DFT results

Compound  Symmetry  System  Method  Remark  Maximum zone-center phonon frequency (no LO-TO splitting) [cm^-1]
rhombohedral As2 S1 Se2  R-3m  +3% biaxial strain in the (0001) plane, other dimensions held  rVV10  without LO-TO splitting  231